[PET-OMat-S (machine-learned potential)] MoSi6W2 (space group Immm, orthorhombic): E_form = -0.38 eV/atom
[LDA] CdCl8Zn3 (space group R-3m, rhombohedral), isolated sheet, 1 layer: calculated direct gap Eg,dir = 4.615 eV